* wurtzite GaN (P63mc), vacancy of N next to interstitial H, charge +1, spin 1/2, about Cs symmetry, nucleus: Ga with 3 N at 1.91 to 1.95 Å, with the most spin, mean of 2 alike: DD-PBE0 on HSE06 geometries (remark: this charge is never the stable one; the isotropic part lacks core polarization) isotropic ⁶⁹Ga hyperfine coupling a 765 MHz, axial ⁶⁹Ga hyperfine coupling b (A∥ = a + 2b) 52.8 MHz